DFT results

Task: estimate the r2SCAN+U+rVV10 result for MnGa2Br6Cl2 in C2/m.
Answer: electron effective mass 0.59 electron masses

Q: What does DFT-r2SCAN give for orthorhombic B$_2$Os$_2$Pr in Fddd?
A: The elastic constant (C11) is 280 GPa, the elastic constant (C12) is 154 GPa, the elastic constant (C13) is 191 GPa, the elastic constant (C22) is 358 GPa, the elastic constant (C23) is 120 GPa and the elastic constant (C33) is 272 GPa.